Simulation summary

Task: estimate the DFT-r2SCAN result for ScMg3Ni4 [P4/mmm].
Answer: density of states at the Fermi energy 0.44 per eV per atom

Task: estimate the r2SCAN+rVV10 result for Sr2RhSb2 [C2/m].
Answer: density of states at the Fermi energy 0.62 per eV per atom

Task: estimate the r2SCAN+rVV10 result for Ra2SrN2 [P-3m1].
Answer: density of states at the Fermi energy 0.056 per eV per atom

Task: estimate the DFT-r2SCAN result for LaAg2Zn4 [I4/mmm].
Answer: density of states at the Fermi energy 0.30 per eV per atom

Task: estimate the DFT-r2SCAN result for Ni6B2As [Immm].
Answer: density of states at the Fermi energy 0.54 per eV per atom

Task: estimate the DFT-r2SCAN result for Na2MnV2Se6 [C2/m].
Answer: density of states at the Fermi energy 0.13 per eV per atom

Task: estimate the DFT-r2SCAN result for Zr4PN2S [P-6m2].
Answer: density of states at the Fermi energy 0.40 per eV per atom

Task: estimate the DFT-r2SCAN result for TbFe2Si2 [I4/mmm].
Answer: density of states at the Fermi energy 0.27 per eV per atom

Task: estimate the DFT-r2SCAN result for CaFeTa2N4 [Cmcm].
Answer: density of states at the Fermi energy 0.092 per eV per atom

Task: estimate the DFT-r2SCAN result for CoRh6Zn [C2/m].
Answer: density of states at the Fermi energy 0.81 per eV per atom

Task: estimate the r2SCAN+rVV10 result for SrCaCuTe3 [Cmcm].
Answer: density of states at the Fermi energy 0.54 per eV per atom

Q: What does DFT-r2SCAN give for ordered CaPd2Ga1.5Al0.5 [P-4m2]?
A: The density of states at the Fermi energy is 0.49 per eV per atom.

Task: estimate the DFT-r2SCAN result for Zr2VFe5B2 [P4/mbm].
Answer: density of states at the Fermi energy 0.75 per eV per atom

Task: estimate the DFT-r2SCAN result for La2AlSi [Amm2].
Answer: density of states at the Fermi energy 0.44 per eV per atom

Task: estimate the DFT-r2SCAN result for BaLa4Au5 [P4/mmm].
Answer: density of states at the Fermi energy 0.75 per eV per atom

Q: What does DFT-r2SCAN give for La3IrSn3Ge2 [P-62m]?
A: The density of states at the Fermi energy is 0.59 per eV per atom.